Computed values

Calculations on Cl2 on the clean Ti-terminated TiN(111) surface (coverage 1.08 per nm², reacted: split into 2 × Cl (on Ti), 1 Cl-Cl bond opened) with r2SCAN+rVV10 (remark: the slab's magnetism is unchecked; the slab's magnetism is probably much exaggerated) yield a shortest bond from adsorbate Cl to surface Ti of 2.49 Å.